Formula; Space group; System; lab value; Theory; EA [eV]
Al5GaN6; -; (10-10) film, about 9 Å thick ({11-20} on the underlying hexagonal axes); -; optB88-vdW; 3.10
lonsdaleite (C); P63/mmc; (10-10) surface, 17.4 Å film, hydrogen-capped; -; vdW-DF; 0.43
tetragonal Li4NF (001); No. 88; 7.4 Å thick; -; PBEsol+D3; 0.90
trigonal ZnMgO2 (11-20); No. 156; 9.8 Å thick; -; PBE+D3; 3.58
monoclinic SnGeTe2 (010); No. 8; 6.4 Å thick; -; DFT-PBEsol; 4.25
orthorhombic Al2GaPAs2 (010); No. 44; 18.0 Å thick; -; DFT-PBE; 4.21
TiO2-II (100); -; 9.1 Å thick; TiO2 (phase not stated): electron affinity = 4.2 eV (approximate, solar cell photoanode); HSEsol; 4.99
orthorhombic In3PAsSb (010); No. 44; 8.9 Å thick; -; DFT-PBE; 4.12